formula	system	functional	remark	result
amorphous In-Ga oxide (In:Ga = 1:5)	Ga atom (bonded to 4 O; 3.46 Å from the defect) at interstitial H (charge -1; as H on metal; nearest metals Ga at 1.5 Å, In at 2.3 Å, Ga at 2.3 Å, Ga at 3.5 Å and Ga at 3.5 Å)	r2SCAN meta-GGA	such values missed their lab check; a learned potential made the glass; usually not the lowest form at this charge; includes a lasting rearrangement of the glass	⁷¹Ga NMR quadrupolar coupling parameter C_Q 17.7 MHz; ηQ 0.33
amorphous Ga-Zn-O with Ga:Zn = 5:1	Ga atom (bonded to 4 O; 3.08 Å from the defect) at an O vacancy (charge 0; the missing O was bonded to 2 Ga and 1 Zn; nearest metals Ga at 1.2 Å, Ga at 1.6 Å, Zn at 2.5 Å, Ga at 3.1 Å and Ga at 3.3 Å)	LAK on r²SCAN geometries	such values missed their lab check; a learned potential made the glass	⁷¹Ga NMR quadrupolar coupling parameter C_Q -15.1 MHz